When the aqueous cleavage of the B-O bond of B(OH)2-OPO(OH)2 (a cluster model of borophosphosilicate glass) by HF with H3O⁺ (3 further explicit waters, etchant at 1 mol/L, its parts already together, associative path) is calculated with LC-ωPBE-D3(BJ)/SMD//B3LYP-D4 (remark: this method missed its lab check), the Gibbs free energy barrier at 25 °C (largest rise from the reactants or any preceding minimum) is 36.2 kJ/mol and the log₁₀(k_TST/s⁻¹) per bond (25 °C, [preassociated etchant] = 1 M) is 6.5.
When a Sn atom (in Cl2Sn; bonded to 2 Cl, and to Si of the surface) of reacted SnCl4 (split into Cl2Sn (on Ni and Si) and 2 × Cl (on Si)) on NiSi(010) (clean surface, Pnma indexing, b = shortest axis) (surface coverage 0.89 nm⁻²) is calculated with PBEsol ΔSCF on r2SCAN+rVV10 geometries (remark: not checked against measurements; the thin slab distorts; the surface is metastable, as it has a lower form; other products may be lower), the ΔBE(Sn 3d5/2) vs. Sn bonded to 4 Cl in gas-phase SnCl₄, after adding the work function Φ of the adsorbate-free surface is -4.40 eV.
We ran DD-RSH-CAM on the Cl_Se defect in monoclinic As₂Se₃ (space group C2/m) (4i site, CN = 3 (As), mean d = 2.62 Å) (remark: this method missed its lab check) and found that its maximum stable charge state is 1 e and its lowest stable defect charge state is -1 e.
We ran HSE06+rVV10 on r2SCAN+rVV10 geometries on Pb adatom on free-standing DV-graphene (remark: the same calculation in r2SCAN+rVV10 missed its lab check; the highest hop lies on one face, not in the crossing) and found that its penetration transition-state energy vs. free atom is -1.67 eV and its E_TS for penetration vs. adatom on the pristine sheet is -1.21 eV.
We ran LAK on r2SCAN geometries on an O atom (bonded to 1 In and 3 Zn at 1.96 to 2.17 Å) in amorphous InGaZnO_x (In/Ga/Zn molar ratio 5/1/6) (undefected host, quenched structure no. 2) (remark: such values missed their lab check; a learned potential made the glass) and found that its ¹⁷O quadrupolar coupling constant C_Q is -1.16 MHz.
We ran PBEsol on r2SCAN geometries on Mo on Zr's site in amorphous Ru50Zr50 (mean over sites) (remark: not checked against measurements; a learned potential made the glass; only 1 site gave a value) and found that its E_f of the substitutional defect relative to bulk Mo and bulk Zr is 1.60 eV.
When Pt2Mo-type VNi₂ is calculated with RPBE + Boltzmann transport (remark: the same calculation in r2SCAN missed its lab check), the ρ_a(295 K), phonon-limited is 11.1 uOhm cm, the electrical resistivity due to phonon scattering at 295 K, current along b is 14.7 uOhm cm, the c-axis phonon-limited resistivity at 295 K is 45.8 uOhm cm and the directionally averaged electron-phonon resistivity at 295 K is 16.7 uOhm cm.
We ran r2SCAN on hydrogen interstitial (H_i) in a-In-Ga-Zn-O with In:Ga:Zn = 1:4:1 (mean of the values at the individual sites) (remark: a learned potential made the glass; not checked against measurements; the RPA puts such levels lower in energy) and found that its E_c − E(+1/-1) (q = -1: hydride only) is -0.76 eV.